According to r2SCAN+rVV10, Rb2PdBrCl3 (Amm2) has an a-axis hole mass m$_h$,a of 2.3 mₑ and a b-axis hole effective mass of 48 mₑ. At the r2SCAN+U level, Ba4Mn3ZrO12 (R-3m) shows an effective hole mass parallel to the ab plane of 2.5 mₑ and a m*$_h$,∥c of 4.3 mₑ. At the r2SCAN+rVV10 level, KTmTe$_2$ (potassium thulium telluride) (R$\bar{3}$m, rhombohedral) shows an effective hole mass parallel to the ab plane of 0.36 mₑ and a m*$_h$,∥c of 2.4 mₑ. According to r2SCAN+rVV10, CsAgO (cesium silver oxide) (I4/mmm, tetragonal) has an effective hole mass parallel to the ab plane of 11 mₑ and a m*$_h$,∥c of 1.1 mₑ.